With r2SCAN meta-GGA, we obtain for the oxygen vacancy (V_O) close to the interface of ZnO(112̄0) with amorphous Al₂O₃ (interface 1, depth 4.2 Å into a-Al₂O₃, 3 aluminum neighbors) (remark: one site in one model; shallow levels aren't counted; a lower structure may be missing) a stable charge across the gap of ZnO of 2 e.